Calculated properties

Crystal; Symmetry; Case; Theory; Remark; Result
WVSi4; Cmmm; -; optB88-vdW; -; density of states within about 0.2 eV of the Fermi level 0.325 states/eV per atom
PbSr3Li4N4; I-42m; -; PET-OMat-S (machine-learned potential); doubtful: the cell and its end members may not have kept one structure; energy of mixing from LiSrN and LiPbN in the P42/mmc structure -23.00 meV/atom
MoTaTeSe3; -; 2D slab; r²SCAN; -; formation energy -0.69 eV per atom
GaTe; -; sheet; DFT-LDA; -; electron affinity 3.54 eV
MoW2NbSe8; Pmm2; Sb_W defect (site 2 of 2), site fraction 1/4; PET-OMat-S (machine-learned potential); doubtful: it includes the strain energy of another functional's geometry; substitution energy 3.61 eV
GaIn5Se6; -; 2D slab; LAK; doubtful; ionization potential 6.20 eV
Ta2AsP; Amm2; -; GGA-PBEsol; -; volume 16.2 Å³ per atom
Mo6WC7; P-6m2; -; r²SCAN; -; "lattice constant a 2.915 Å; lattice constant c 19.77 Å"